Calculated properties

- CoNi8 in I4/mmm: DFT (PBEsol) (remark: without LO-TO splitting) highest Γ-point phonon frequency 281 cm⁻¹
- Sr<sub>3</sub>CaS<sub>4</sub> in P4/mmm: DFT (PBEsol) (remark: without LO-TO splitting) highest Γ-point phonon frequency 278 cm⁻¹